Computed values

Q: What does BLYP give for a (1 1 0) slab of Zn3CuNi2 (P4/mmm) (7.6 Å film)?
A: The workfunction is 4.25 eV.

Task: estimate the GGA-PBE result for Ga3As2Sb (Imm2) (remark: doubtful: it includes the strain energy of another functional's geometry).
Answer: ΔHf -0.26 eV per atom

Q: What does GGA-PBE give for a neutral mercury-site vacancy in ordered Cd0.5Hg0.5S (P-4m2) (32-atom cell, from the pure elements) (remark: doubtful: it includes the strain energy of another functional's geometry)?
A: The E_form is 2.52 eV.

Q: What does GFN1-xTB (tight binding) give for gallium substituting for silicon (next to 4 Ge) in ordered Si0.5Ge0.5 (Pm) (1 in 16)?
A: The calculated E_gap (HOMO-LUMO) is 0.000 eV.